First-principles data

Ag1 Ba1 Br3 [C2/m, No. 12] | DFT (PBEsol) | bulk modulus 23 GPa
Mo1 Ru3 Si4 [R3, No. 146] | HISS | lowest optical phonon at the zone centre (negative if imaginary) 131.3 cm⁻¹
L21 CrCo2Al | optB88-vdW | net magnetic moment 0.7 μB/atom; vs observed: saturation moment per atom = 0.388 μB (at 4.2 or 5 K)
S5 Te1 Zr3 [P3m1, No. 156], [11-20] axis strained uniaxially by +3% | DFT-LDA | volume 22 Å³/atom